Simulation summary

Compound, Symmetry, Case, Method, Remark, Result, experimental value
ZnSc3Mg, -, "(010)-oriented film, about 10 Å thick ({001} on the underlying tetragonal axes), with Y for the outermost Sc", DFT-r2SCAN, -, mean density of states in a window of roughly ±0.2 eV centred on EF 0.879 states/eV per atom, -
Sc2MoMn, P4mm, "(110) surface, 4.3 Å film", r²SCAN+rVV10, -, workfunction 3.80 eV, -
orthorhombic Sc5SbAs3S, Imm2, -, DFT-r2SCAN, -, density 4.755 g/cm^3; mean NN distance 2.716 Å; cell length a 3.890 Å; unit cell dimension b 5.540 Å; c lattice constant 19.55 Å; average nearest-neighbor distance around As (CN = 6) 2.737 Å, -
Cs2PdTeO6, P-3m1, -, DFT-PBEsol, -, V/N 18.9 A^3/atom, -
tetragonal TlFe2Se2, I4/mmm, "(100) slab, 3.6 Å film", DFT-HSE06, doubtful, CBM depth below vacuum 3.32 eV, -
monoclinic Tl2CS3, C2/c, -, DFT (LDA), doubtful: it includes the strain energy of another functional's geometry, formation energy from the elements -0.07 eV/atom, "Tl2CS3 (phase not stated): formation enthalpy = -87.9 kJ/mol, or -0.152 eV/atom (298 K)"
trigonal CuMgNaF6, P312, "(11-20) slab, 5.1 Å film", r²SCAN+rVV10, "doubtful: the run may have ended in a false, metastable or unconverged electronic or spin state", largest local magnetic moment (spin contribution) 0.066 μB, -
orthorhombic IrTiO4, Pmn2_1, "neutral titanium antisite on the iridium site, 48-atom cell", DFT-PBEsol, -, mean density of states in a window of roughly ±0.4 eV centred on EF 0.276 states/eV per atom, -
tetragonal CuPd2Fe, I4/mmm, "(100) slab, 9.7 Å film", TASK, -, workfunction 4.08 eV, -
tetragonal PuOCl, P4/nmm, "(100) slab, 5.9 Å film", DFT-PBEsol, -, largest local magnetic moment (spin contribution) 4.325 μB, -
tetragonal Al4Nb2La, I4/mmm, "neutral lanthanum antisite on the niobium site, 28-atom cell", DFT-HSE06, -, mean density of states in a window of roughly ±0.4 eV centred on EF 0.475 states/eV per atom, -
Sc2WBiO8, Cmmm, "(010) surface, 10.3 Å film", DFT-r2SCAN, -, mean density of states in a window of roughly ±0.2 eV centred on EF 0.115 states/eV per atom, -
orthorhombic CrHfSi, Pnma, "vanadium on the hafnium site, 1 in 8", DFT-PBEsol, -, mean density of states in a window of roughly ±0.4 eV centred on EF 0.739 states/eV per atom, -
tetragonal Sn4Ir4In2Ba, I-42m, "lead on the tin site, 1 in 12", DFT-r2SCAN, -, cell length a 7.133 Å; c lattice constant 9.654 Å; ⟨d⟩ from the doped site to its 4 NNs 2.755 Å; relative change in volume per atom 0.400 %, -
rhombohedral Fe4Mn, R-3m, -, DFT-HSE06, -, mean density of states in a window of roughly ±0.4 eV centred on EF 0.394 states/eV per atom; spin polarization ratio near the Fermi energy -61.26 %; largest local magnetic moment (spin contribution) 3.557 μB, -
tetragonal Au4Pd2Sr, I4/mmm, -, DFT-HSE06, doubtful: it includes the strain energy of another functional's geometry, formation energy from the elements -0.44 eV/atom, -
rhombohedral Pt4Rh, R-3m, -, DFT-r2SCAN, -, V/N 15.0 A^3/atom, -
monoclinic Ag5Pt7, P2/m, "(100) slab, 17.8 Å film", r²SCAN+SOC, -, calculated bandgap energy 0.00 eV, -
tetragonal HgBeS2, I-42d, "(110) slab, 3.8 Å film", DFT-PBEsol, -, calculated lowest direct bandgap 2.499 eV, -
Ti5In2Bi, I4/mmm, "(100) surface, 10.4 Å film", vdW-DF3-opt2, -, mean density of states in a window of roughly ±0.2 eV centred on EF 1.111 states/eV per atom, -
rhombohedral Fe3Mg2P, R-3m, "neutral phosphorus vacancy, 24-atom cell, from the pure elements", mBEEF, not the ground state; doubtful: it includes the strain energy of another functional's geometry, defect formation enthalpy ΔHf 3.42 eV, -
TaW3S7Se, Pm, "neutral S vacancy (site 6 of 7), 24-atom cell, from the pure elements", rev-vdW-DF2, doubtful: it includes the strain energy of another functional's geometry, defect formation enthalpy ΔHf 3.58 eV, -
monoclinic Mo6WNb3, P2_1/m, "(010) slab, 8.9 Å film", DFT-PBEsol, -, calculated bandgap energy 0.00 eV, -
GeO, Pca21, "sheet, 1 layer", r²SCAN+rVV10, -, cleavage energy Ecl 0.33 J m⁻², -